DFT results

PBEsol on HSE06 geometries gives a complex of C at an interstitial site and a substitutional B atom in Si (charge 0, spin 1/2, about C2v symmetry, nucleus: Si with 4 Si at 2.34 to 2.36 Å, 6.57 Å from the atom with the most spin, mean of 4 alike) a Voronoi spin population of the atom of 0.006 electrons.